First-principles data

crystal, space group, case, functional, ⟨δ⟩ relative to Ir metal [mm/s]
Ra₄CmIr₃O₁₂, C2/m, 193Ir Mössbauer spectrum, r2SCAN, -0.65